Simulation summary

Within mBEEF, TaVWRu (P4mm) is found to have a volume of 14.8 Å³ per atom. Within GGA-PBEsol, Cu5Sn (R32) is found to have a volume of 13.0 Å³ per atom. Within r²SCAN, intermetallic Au₄AgIn (No. 12) (ε_[001] = -1.6%, uniaxial) is found to have a volume of 18.0 Å³ per atom. Mg2ScSn (P4/mmm) (-1.2% biaxial strain in the (001) plane) was studied in HSE, where its volume equals 21.3 Å³ per atom.